We ran HSEsol on Cu4GaTaO8 [I-4m2] and found that its net magnetic moment is 0.3 μB/atom.